Computed values

- Ga$_{2}$O$_{3}$ with an amorphous structure, Ga atom (with a share of the trapped electrons; neighbours O at 1.85, 1.89 and 1.92 Å; nearest metal Ga at 2.41 Å; 5.18 Å from the defect) at interstitial H (charge -1; as a hydroxyl; nearest metals Ga at 2.4 Å, Ga at 2.6 Å, Ga at 2.8 Å, Ga at 2.8 Å and Ga at 2.9 Å): HSE06 on r²SCAN geometries (remark: such values missed their lab check; a learned potential made the glass; metals trap two of the electrons) ⁷¹Ga C_Q -22.7 MHz, electric-field-gradient (EFG) asymmetry η 0.78
- monoclinic hafnium oxide (P2$_{1}$/c), Zr$_{\mathrm{Hf}}$-Y$_{\mathrm{Hf}}$, 0 charge state, S = 1/2, symmetry close to C1: PBEsol on HSE06 geometries combined contribution of all hafnium atoms to the net spin magnetisation -0.04 electrons, combined contribution of all oxygen atoms to the net spin magnetisation 1.05 electrons, combined contribution of all yttrium atoms to the net spin magnetisation 0.00 electrons, combined contribution of all zirconium atoms to the net spin magnetisation 0.00 electrons
- AlN (P63mc) with C on 2.78% of the Al sites (1.3×10²¹ cm⁻³), periodic array of neutral dopants, at the undoped r2SCAN lattice, site symmetry m, no spin-orbit coupling: r²SCAN (remark: not checked against measurements; other states lie between the host-like edges) calculated energy gap change due to doping, between the band edges of host character -0.277 eV
- CdTe (cadmium telluride), point defect As$_{\mathrm{Cd}}$: DD-RSH-CAM (remark: a lower state may be missing) full width at half maximum of the emission band at 300 K for hole capture at charge 0 0.48 eV
- (101) face of α-cristobalite SiO$_{2}$ hydroxylated with 4.9 single Si–OH per square nanometre, one impact of a neutral 25 eV Ar atom, incidence ⊥ surface, H 0.60 Å off the incident axis at height 0.1 Å, O 1.31 Å off it at depth 0.3 Å, slab T = 0 K, depth from the top host atom (+ below, − above): r²SCAN molecular dynamics (remark: one trajectory, not a mean) instantaneous penetration depth of the projectile at 33.9 fs 0.16 Å, instantaneous penetration depth of the projectile at 42.4 fs 0.73 Å, instantaneous penetration depth of the projectile at 63.4 fs 1.80 Å, instantaneous penetration depth of the projectile at 94.3 fs 2.92 Å, instantaneous penetration depth of the projectile at 137.4 fs 4.07 Å, instantaneous penetration depth of the projectile at 218 fs 3.93 Å
- gaseous VH(vinyl)3⁻, rearranged, anion of: hydridotrivinylvanadium: ωB97M-V//ωB97X-D3(BJ) GS spin multiplicity 3
- H interstitial in amorphous In-Sn-Zn-O (In:Sn:Zn = 4:1:1), N = 150 atoms, sample 4: r²SCAN + transition-state theory (remark: a learned potential made the glass; not checked against measurements) H/D isotope effect on diffusivity (D$_{H}$/D$_{D}$) at 100 °C 1.6, H/D isotope effect on diffusivity (D$_{H}$/D$_{D}$) at 200 °C 1.5, H/D isotope effect on diffusivity (D$_{H}$/D$_{D}$) at 300 °C 1.4, H/D isotope effect on diffusivity (D$_{H}$/D$_{D}$) at 400 °C 1.4
- AlN (aluminum nitride), S$_{\mathrm{N}}$-B$_{\mathrm{Al}}$, charge state -1, Cs symmetry: HSE06 at r²SCAN's lattice mean B–N distance over 3 neighbors of the defect B atom in a 72-site cell with one k-point 1.679 Å
- GaAs (gallium arsenide), H$_{\mathrm{i}}$-Se$_{\mathrm{As}}$, N↑ − N↓ equivalent to 0 μB at q = +2 and 1 μB at q = +1, higher-lying local minimum at q = +1: HISS + one-dimensional multiphonon theory with HSE06 coupling (remark: one charge is never the lowest (negative U); the pair isn't bound at some charges; such values missed their lab check badly, and real capture can be far faster) direct nonradiative multiphonon hole capture cross section at T = 300 K, initial charge state +1 9.3e-21 cm²
- gaseous BH2(NHtBu), name: (tert-butylamino)borane: binary-encounter-Bethe (BEB) theory on G0W0 levels//ωB97X-D3(BJ) (remark: not checked against measurements) total EI cross section (12 eV) 0.247 Å², total EI cross section (15 eV) 1.72 Å², total EI cross section (20 eV) 5.49 Å², total EI cross section (30 eV) 11.1 Å², total EI cross section (50 eV) 15.6 Å², total EI cross section (70 eV) 16.5 Å²
- amorphous SiOCN containing 11 atomic percent hydrogen (modeled as Si$_{40}$O$_{40}$N$_{18}$C$_{10}$H$_{14}$), reaction Si-N + H2S → Si-SH + H-N of one molecule with one Si-N bond, one typical site, r(Si–N) = 1.74 Å, CN of attacked Si = 2 O + 2 N, CN of leaving N = 3 Si, θ(Si–N–Si) = 107°, 124° from the reacting bond: r²SCAN+rVV10 (remark: the glass is a bond-switching model) zero-point vibrational energy correction for the pre-reactive complex with respect to the separated molecule and glass 0.05 eV, ZPE correction to ΔE$_{rxn}$ (relative to the separated gas molecule and glass) 0.20 eV
- reaction Ni(iPr-dad)2* → Ni(CH3CH(CH3)NCHCHNC(CH3)CH3)(iPr-dad)* + H* on Ni/Si-terminated NiSi(111) precovered with 2.6 H per nm², 1.54 nm² cell, iPr-dad: 1,4-diisopropyl-1,4-diazabutadiene: r²SCAN+rVV10//rev-vdW-DF2 (remark: the same calculation in rev-vdW-DF2 missed its lab check on clean surfaces' barriers; it binds differently on the clean surface) ΔΔE_TS (covered − clean, each vs. gas phase) 0.53 eV